formula; space group; case; theory; remark; electron drift mobility in the photodiode [cm²/Vs]; hole mobility in the photodiode [cm²/Vs]
HfGe2N4; R-3m; wavelength: 450, thickness: 2000, diameter: 50, bias: 3, gap: HSE06, bands: semilocal; AMSET (on r2SCAN's bands); -; 293.6; 50.5
rock-salt BaSe; Fm-3m; wavelength: 355, thickness: 2000, diameter: 80, bias: 5, gap: HSE06, bands: semilocal, electron mobility: 42, hole mobility: 22, shift: 0.59; a device simulation on DFT inputs; with an input set by hand; 42.0; 22.0